First-principles data

| formula | space group | method | result |
|---|---|---|---|
| DyCuSb2 | P4/nmm | SevenNet-l3i5 (machine-learned potential) | isotropic shear modulus μ (Hill approximation) 23.73 GPa; aggregate Young's modulus Y (VRH) 64.12 GPa; single-crystal elastic constant C11 110.5 GPa; single-crystal elastic constant C12 59.30 GPa; single-crystal elastic constant C13 56.86 GPa; single-crystal elastic constant C33 85.01 GPa |
| Al1 P2 Pt10 Ti1 | I4/mmm | MACE-MPA-0 (machine-learned potential) | isotropic shear modulus μ (Hill approximation) 65.29 GPa; aggregate Young's modulus Y (VRH) 178.2 GPa; highest phonon frequency at q = 0 for the cell used in the calculation 340.6 1/cm; energy of mixing ΔE_mix (reference states: TiPt5P and AlPt5P, both in space group P4/mmm) 2.225 meV/atom; νH 0.364; polycrystalline longitudinal elastic wave velocity vl 4.347 km s⁻¹ |
| BaSr3O8 | Fmmm | SevenNet-l3i5 (machine-learned potential) | isotropic shear modulus μ (Hill approximation) 25.63 GPa; aggregate Young's modulus Y (VRH) 67.58 GPa; highest phonon frequency at q = 0 for the cell used in the calculation 901.7 1/cm; energy of mixing ΔE_mix (reference states: SrO2 and BaO2, both in space group Immm) 12.21 meV/atom; νH 0.318; polycrystalline longitudinal elastic wave velocity vl 4.623 km s⁻¹ |
| As1 Pt1 Sb1 | P213 | PET-MAD-S 1.6 (machine-learned potential) | isotropic shear modulus μ (Hill approximation) 64.26 GPa; aggregate Young's modulus Y (VRH) 161.9 GPa; single-crystal elastic constant C11 217.6 GPa; single-crystal elastic constant C12 59.70 GPa; single-crystal elastic constant C44 55.98 GPa; νH 0.260 |
| Mo4 Pd5 Pt3 | C2 | EAM (force field) | isotropic shear modulus μ (Hill approximation) 30.02 GPa; aggregate Young's modulus Y (VRH) 85.07 GPa; highest phonon frequency at q = 0 for the cell used in the calculation 204.8 1/cm; energy of mixing ΔE_mix (reference states: MoPt2 and MoPd2, both in space group Immm) 18.44 meV/atom; νH 0.417; polycrystalline longitudinal elastic wave velocity vl 3.968 km s⁻¹ |
| Co1 Ru4 | R-3m | PET-OMat-S (machine-learned potential) | isotropic shear modulus μ (Hill approximation) 150.0 GPa; aggregate Young's modulus Y (VRH) 376.3 GPa; single-crystal elastic constant C11 496.6 GPa; single-crystal elastic constant C12 159.1 GPa; single-crystal elastic constant C13 114.9 GPa; single-crystal elastic constant C33 523.3 GPa |
| Ba1 Ca2 Mg9 | R-3m | MACE-MPA-0 (machine-learned potential) | isotropic shear modulus μ (Hill approximation) 16.61 GPa; aggregate Young's modulus Y (VRH) 41.40 GPa; single-crystal elastic constant C11 47.64 GPa; single-crystal elastic constant C12 15.66 GPa; single-crystal elastic constant C13 16.50 GPa; single-crystal elastic constant C33 52.29 GPa |
| Fe3 Ga2 Nb1 | P-3m1 | MACE-MPA-0 (machine-learned potential) | isotropic shear modulus μ (Hill approximation) 63.69 GPa; aggregate Young's modulus Y (VRH) 170.1 GPa; single-crystal elastic constant C11 309.7 GPa; single-crystal elastic constant C12 122.9 GPa; single-crystal elastic constant C13 91.93 GPa; single-crystal elastic constant C33 314.3 GPa |
| KAgReBr6 | P312 | MACE-MPA-0 (machine-learned potential) | isotropic shear modulus μ (Hill approximation) 3.33 GPa; aggregate Young's modulus Y (VRH) 9.08 GPa; single-crystal elastic constant C11 23.30 GPa; single-crystal elastic constant C12 14.62 GPa; single-crystal elastic constant C13 6.69 GPa; single-crystal elastic constant C33 11.03 GPa |
| Co1 Fe5 Pt4 | Pmmm | EAM (force field) | isotropic shear modulus μ (Hill approximation) 48.75 GPa; aggregate Young's modulus Y (VRH) 134.9 GPa; νH 0.384; polycrystalline longitudinal elastic wave velocity vl 4.169 km s⁻¹; polycrystalline shear wave velocity 1.812 km s⁻¹; Debye characteristic temperature from elastic data 262.5 K |
| Ba3 Ca1 Cu2 Pt6 | R3m | SevenNet-0 (machine-learned potential) | isotropic shear modulus μ (Hill approximation) 27.99 GPa; aggregate Young's modulus Y (VRH) 76.84 GPa; highest phonon frequency at q = 0 for the cell used in the calculation 170.8 1/cm; energy of mixing ΔE_mix (reference states: Ca2Pt3Cu and Ba2Pt3Cu, both in space group R-3m) 17.28 meV/atom; νH 0.372; polycrystalline longitudinal elastic wave velocity vl 3.442 km s⁻¹ |
| Cd1 Mg3 O8 Sn2 | Pm | SevenNet-l3i5 (machine-learned potential) | isotropic shear modulus μ (Hill approximation) 60.59 GPa; aggregate Young's modulus Y (VRH) 154.9 GPa; highest phonon frequency at q = 0 for the cell used in the calculation 638.3 1/cm; energy of mixing ΔE_mix (reference states: Cd2SnO4 and Mg2SnO4, both in space group Pbam) 18.96 meV/atom; νH 0.279; polycrystalline longitudinal elastic wave velocity vl 6.037 km s⁻¹ |
| Al1 Ga3 In2 Sb6 | P-4m2 | PET-MAD-S 1.6 (machine-learned potential) | isotropic shear modulus μ (Hill approximation) 24.73 GPa; aggregate Young's modulus Y (VRH) 62.91 GPa; single-crystal elastic constant C11 83.40 GPa; single-crystal elastic constant C12 18.83 GPa; single-crystal elastic constant C13 35.21 GPa; single-crystal elastic constant C33 68.71 GPa |
| As1 Ge2 Sb3 Zn2 | C2 | PET-OMat-S (machine-learned potential) | isotropic shear modulus μ (Hill approximation) 25.51 GPa; aggregate Young's modulus Y (VRH) 64.52 GPa; highest phonon frequency at q = 0 for the cell used in the calculation 230.8 1/cm; νH 0.265; polycrystalline longitudinal elastic wave velocity vl 3.875 km s⁻¹; polycrystalline shear wave velocity 2.192 km s⁻¹ |
| Sc3InAl4N8 | Pm | DFT-PBEsol | isotropic shear modulus μ (Hill approximation) 65.27 GPa; aggregate Young's modulus Y (VRH) 173.3 GPa; νH 0.327 |
| cubic TiS2 | Fd-3m | MACE-MPA-0 (machine-learned potential) | isotropic shear modulus μ (Hill approximation) 24.22 GPa; aggregate Young's modulus Y (VRH) 61.33 GPa; single-crystal elastic constant C11 61.68 GPa; single-crystal elastic constant C12 34.69 GPa; single-crystal elastic constant C44 35.83 GPa; νH 0.266 |
| KRbLi2Te2 | P4mm | DFT-PBEsol | isotropic shear modulus μ (Hill approximation) 11.66 GPa; aggregate Young's modulus Y (VRH) 29.30 GPa; energy of mixing ΔE_mix (reference states: RbLiTe and KLiTe, both in space group P4/nmm) 3.007 meV/atom; νH 0.257; polycrystalline longitudinal elastic wave velocity vl 3.147 km s⁻¹; polycrystalline shear wave velocity 1.800 km s⁻¹ |
| Fe4Pd3Pt2 | Imm2 | MACE-MPA-0 (machine-learned potential) | isotropic shear modulus μ (Hill approximation) 73.44 GPa; aggregate Young's modulus Y (VRH) 193.8 GPa; highest phonon frequency at q = 0 for the cell used in the calculation 211.5 1/cm; energy of mixing ΔE_mix (reference states: Fe4Pd5 and Fe4Pt5, both in space group I4/mmm) -4.477 meV/atom; νH 0.319; polycrystalline longitudinal elastic wave velocity vl 4.786 km s⁻¹ |
| InBPSb | P3m1 | DFT-HSE06 | isotropic shear modulus μ (Hill approximation) 52.72 GPa; aggregate Young's modulus Y (VRH) 129.0 GPa; single-crystal elastic constant C11 151.3 GPa; single-crystal elastic constant C12 38.88 GPa; single-crystal elastic constant C13 27.20 GPa; single-crystal elastic constant C33 216.2 GPa |
| Fe3 Pt1 | P63/mmc | SevenNet-0 (machine-learned potential) | isotropic shear modulus μ (Hill approximation) 26.80 GPa; aggregate Young's modulus Y (VRH) 75.77 GPa; single-crystal elastic constant C11 184.8 GPa; single-crystal elastic constant C12 134.8 GPa; single-crystal elastic constant C13 109.0 GPa; single-crystal elastic constant C33 244.4 GPa |
| Nb3 Pb1 Sn2 Zr3 | P-62m | PET-OMat-S (machine-learned potential) | isotropic shear modulus μ (Hill approximation) 39.65 GPa; aggregate Young's modulus Y (VRH) 107.8 GPa; single-crystal elastic constant C11 177.9 GPa; single-crystal elastic constant C12 113.3 GPa; single-crystal elastic constant C13 106.9 GPa; single-crystal elastic constant C33 145.5 GPa |
| Al1 Sc2 Y1 | P4mm | PET-OMat-S (machine-learned potential) | isotropic shear modulus μ (Hill approximation) 29.76 GPa; aggregate Young's modulus Y (VRH) 75.83 GPa; single-crystal elastic constant C11 84.97 GPa; single-crystal elastic constant C12 31.34 GPa; single-crystal elastic constant C13 50.09 GPa; single-crystal elastic constant C33 70.23 GPa |
| Ag1 Al1 Hg2 Te4 | I-42m | PET-MAD-S 1.6+D3(BJ) (machine-learned potential) | isotropic shear modulus μ (Hill approximation) 12.82 GPa; aggregate Young's modulus Y (VRH) 35.12 GPa; single-crystal elastic constant C11 55.34 GPa; single-crystal elastic constant C12 41.26 GPa; single-crystal elastic constant C13 40.02 GPa; single-crystal elastic constant C33 52.45 GPa |
| Al1 In1 N3 Sc1 | C2/c | DFT-PBEsol | isotropic shear modulus μ (Hill approximation) 131.6 GPa; aggregate Young's modulus Y (VRH) 326.2 GPa; νH 0.239; polycrystalline longitudinal elastic wave velocity vl 8.078 km s⁻¹; polycrystalline shear wave velocity 4.728 km s⁻¹ |